Simulation summary

1. clean (0001) surface of cobalt, surface Co atom (bonded to 9 Co, and to Hf of the adsorbate; 0.1 Å below the adsorbate-free surface's top heavy atom) beside the adsorbed product of the step HfCl4 → HfCl3* + Cl*, coverage = 1.19/nm2: RPBE ΔSCF on r²SCAN+rVV10 geometries (remark: its lab check passed, but had no case like this; its calibration, in a metal, may not carry over; the product may have lower forms; about the mean of a spin-split line) Co 2p3/2 binding energy (referenced to the Fermi level, calibrated to one measured line) 778.38 eV
2. bare CoSi2(111), ending in a Si-Co-Si trilayer, surface Co atom (bonded to 7 Si, and to Cl of the adsorbate; 0.5 Å below the adsorbate-free surface's top heavy atom) beside reacted SiH3Cl (split into SiH3 (on Co and Si) and Cl (on Co and Si)), coverage 0.91 per nm²: RPBE ΔSCF on r²SCAN+rVV10 geometries (remark: its lab check passed, but had no case like this; its calibration, in a metal, may not carry over; other products may be lower) Co 2p3/2 binding energy (referenced to the Fermi level, calibrated to one measured line) 778.29 eV